Simulation summary

Compound	Symmetry	Case	Theory	Remark	Result	experiment
chalcopyrite zinc tin antimonide	-	+3.6% biaxial strain in the (001) plane	PBEsol	-	volume 32.0 Å³ per atom	-
monoclinic Ti2CuPdAl2	C2/m	-	SevenNet-0 (machine-learned potential)	without LO-TO splitting	highest zone-center phonon 430 cm⁻¹	-
rhombohedral In4GaP3As2	R3m	+3% uniaxial strain along [11-20], other dimensions held	r²SCAN	-	lowest optical phonon at the zone centre (negative if imaginary) 35.65 cm⁻¹	-
monoclinic ordered TiSi0.5Ge0.5	P2/m	-	r²SCAN	-	density of states within about 0.2 eV of the Fermi level 0.521 states/eV per atom; Drude plasma energy (mean over directions) 4.440 eV; resistivity times mean free path, ρλ (mean over directions) 13.79 10⁻¹⁶ Ω m²	-
Cd2BeS2Te	P3m1	-	PET-OMAD-S (machine-learned potential)	-	lowest optical phonon at the zone centre (negative if imaginary) 41.05 cm⁻¹	-
hexagonal Sr2NiCuSb2	P-6m2	-	PBEsol	-	bulk modulus 59 GPa	-
orthorhombic Sr2CaSb2	Cmc2_1	-	r²SCAN	-	volume 37.8 Å³ per atom	-
BaIn4Ge2Si	P4/mmm	-	r²SCAN	-	volume 26.4 Å³ per atom	-
RbNa2TeF	P4/mmm	-	SevenNet-0 (machine-learned potential)	-	shear modulus (Hill average) 10.91 GPa; Young's modulus (Hill average) 28.61 GPa; elastic constant C11 43.39 GPa; elastic constant C12 27.19 GPa; elastic constant C13 9.48 GPa; elastic constant C33 49.65 GPa	-
ZnGeP2	P-4m2	+2% biaxial strain in the (001) plane	r²SCAN	-	lattice constant a 3.882 Å; lattice constant c 5.382 Å; density 4.094 g/cm³; mean distance to the nearest neighbour 2.355 Å; shortest distance from P to its first shell of neighbours 2.348 Å; longest distance from P to its first shell of neighbours 2.375 Å	unstrained ZnGeP2 (chalcopyrite, I-42d): density 4.17 g/cm³
orthorhombic W2IrPt	Pmmm	-	r²SCAN	-	density of states within about 0.2 eV of the Fermi level 0.530 states/eV per atom; mean Fermi velocity 5.007 10⁵ m/s; Drude plasma energy (mean over directions) 5.848 eV; resistivity times mean free path, ρλ (mean over directions) 9.832 10⁻¹⁶ Ω m²; energy relative to the Pmm2 structure 37.15 meV/atom	-
monoclinic HfV4	C2/m	-	MACE-MPA-0 (machine-learned potential)	doubtful: it relaxed to a cell whose proportions differ from the given one's by over 8%	lowest optical phonon at the zone centre (negative if imaginary) 85.31 cm⁻¹	-
M'-yttrium orthotantalate	P2/c	-1.5% biaxial strain in the (010) plane, other dimensions held	r²SCAN	without LO-TO splitting	highest zone-center phonon 835 cm⁻¹	unstrained YTaO4 (M' (modified monoclinic), P2/c): highest zone-centre phonon 818 cm⁻¹ (powder, Raman-active modes only, Raman spectroscopy)
cubic RhNiCuSi	F-43m	-	AM05	-	volume 11.6 Å³ per atom	-
trigonal ordered ZnSe0.5Te0.5	P3m1	at 2 GPa	PBEsol	without LO-TO splitting	highest zone-center phonon 240 cm⁻¹	-
orthorhombic La2CuSi	Amm2	-	N12	-	volume 24.3 Å³ per atom	-
monoclinic Mg8SeSTe6	Pm	+1% uniaxial strain along [010]	HSE06	without LO-TO splitting	highest zone-center phonon 311 cm⁻¹	-
rhombohedral BaMgS2O8	R-3	+2.4% biaxial strain in the (10-10) plane, other dimensions held	r²SCAN	without LO-TO splitting	highest zone-center phonon 1155 cm⁻¹	-
KTlSr2Br6	R3	-	r²SCAN+rVV10	-	volume 37.9 Å³ per atom	-
tetragonal La4Y4BiSb3	I4mm	-	r²SCAN+SOC	-	density of states within about 0.4 eV of the Fermi level 0.901 states/eV per atom; energy of mixing from LaYBi and LaYSb in the P4/nmm structure 1.008 meV/atom	-
Ti3AlN2 MAX phase	-	on the lattice of Ti3GaN2	r²SCAN	-	resistivity from phonons at 300 K (in the basal plane) 50.16 μΩ cm; resistivity from phonons at 300 K (along c) 65.83 μΩ cm; electron-phonon coupling constant λ 0.474; electrons' mean free path at 300 K 3.877 nm	-
triclinic Cu2AlGaSTe3	P1	-	r²SCAN+D3(BJ)-ATM	doubtful: it includes the strain energy of another functional's geometry	energy of mixing from Cu2Al2STe3 and Cu2Ga2STe3 in the C2 structure 0.450 meV/atom	-
HfTiN2O	I4mm	-	r²SCAN	-	static dielectric constant 23.0	-
orthorhombic barium sulphate	Cmcm	-	PET-MAD-S 1.6 (machine-learned potential)	-	lowest optical phonon at the zone centre (negative if imaginary) 29.27 cm⁻¹	-